Computed values

hydroxylated (0001) slab of wurtzite ZnO (bridging OH: 5.6 nm⁻²), surface Zn atom (bonded to 4 O; 1.3 Å below the adsorbate-free surface's top heavy atom; one of 4 alike) beside intact adsorbed HfCp(NMe2)3, surface concentration Γ = 0.92 nm⁻²
functional: PBEsol ΔSCF on r2SCAN+rVV10 geometries
remark: its lab check passed, but had no case like this; the slab has an unscreened polarization field; partly dissociated, with a bond stretched by over 18%; the slab's own field lowers the top's lines by roughly 0.2 eV against the substrate's; its calibration, in a metal, may not carry over; a bond of the surface opens; less sure, as electrons probably drifted into a level that the hole pulls down
binding energy E_b of the zinc 2p3/2 level with respect to the vacuum level of the surface without adsorbates (calibrated to one measured line): 1024.51 eV